La5Y2In4 (space group P2/m, no. 10)
functional: r2SCAN
elastic constant (C11): 80.9 GPa
elastic constant (C12): 22.4 GPa
elastic constant (C13): 27.6 GPa
elastic constant (C22): 73.0 GPa
elastic constant (C23): 30.3 GPa
elastic constant (C33): 84.3 GPa